| Crystal | Space group | Case | Theory | Remark | Energy of substitution [eV] |
|---|---|---|---|---|---|
| MgNi2 | Fd-3m | Ag substituting for Ni, 1 in 16 | GGA-PBEsol | - | 0.74 |
| hexagonal scandium monosulphide | P63/mmc | In on the Sc site (In_Sc), 1 out of 16 | r2SCAN+rVV10 | - | 4.37 |
| rhombohedral Ti2Nb4Co7 | R3m | Al on the Ti site (Al_Ti) (15-fold site), 1 out of 8 | r²SCAN | doubtful | 0.03 |
| tetragonal CaLa2Se4 | I-42d | Cl on the Se site (Cl_Se), 1 out of 16 | r2SCAN+D3(BJ) | - | 0.29 |